Computed values

r2SCAN run on amorphous In-Ga-Zn oxide (In:Ga:Zn = 4:2:3), In atom (bonded to 5 O at 2.04 to 2.26 Å), defect-free, quenched sample 1 (remark: such values missed their lab check, which had only other elements; a learned potential made the glass) finished: quadrupole coupling C_Q of ¹¹⁵In = -317 MHz, field-gradient asymmetry η = 0.61
r2SCAN run on amorphous oxide with a metal composition of In:Ga:Zn = 3:1:1, In atom (bonded to 6 O; to 5 O without the defect; 2.73 Å from the defect) at interstitial H (charge -1; as a hydroxyl; nearest metals In at 2.7 Å, In at 2.7 Å, In at 3.0 Å, In at 3.3 Å and In at 3.5 Å) (remark: such values missed their lab check, which had only other elements; a learned potential made the glass; it may ionize in a larger cell; metals trap two of the electrons, and in HSE06 such forms are almost never as stable as charge +1; the sign means little, as η is near 1) finished: quadrupole coupling C_Q of ¹¹⁵In = 236 MHz, field-gradient asymmetry η = 0.98
LAK on r2SCAN geometries run on amorphous oxide with a metal composition of In:Ga:Zn = 5:1:3, In atom (bonded to 6 O; 3.86 Å from the defect) at an O vacancy holding one H (charge -1; as H on metal; the missing O was bonded to 2 In, 1 Ga and 1 Zn; nearest metals In at 1.8 Å, In at 1.9 Å, In at 2.7 Å, In at 3.3 Å and Ga at 3.6 Å) (remark: such values missed their lab check, which had only other elements; a learned potential made the glass; it may ionize in a larger cell; metals trap two of the electrons, and in HSE06 such forms are almost never as stable as charge +1) finished: quadrupole coupling C_Q of ¹¹⁵In = 219 MHz
HSE06 on r2SCAN geometries run on amorphous InGaZnO4 with a low mass density of 5.53 g cm⁻³, In atom (bonded to 5 O; to 6 O without the defect; 2.41 Å from the defect) at an O vacancy (charge 0; the missing O was bonded to 3 In and 1 Ga; nearest metals In at 1.7 Å, Ga at 1.8 Å, In at 2.4 Å, In at 2.6 Å and Zn at 3.3 Å) (remark: such values missed their lab check, which had only other elements; a learned potential made the glass) finished: quadrupole coupling C_Q of ¹¹⁵In = -212 MHz